First-principles data

Rh(C₂H₄)(CO)₂ on the Al/Rh-terminated (110) surface of RhAl was studied in rev-vdW-DF2, where its d_min(Rh–Al), adsorbate Rh to surface Al equals 2.43 angstrom, its shortest Rh-Rh bond length at the adsorbate/surface interface equals 2.81 angstrom, its d_min(C–Rh), adsorbate C to surface Rh equals 2.05 angstrom, its maximum Rh–C bond distance in the adsorbate equals 2.30 angstrom, its internal C-C bond length of the adsorbate equals 1.38 angstrom and its internal C-O bond length of the adsorbate equals 1.18 angstrom.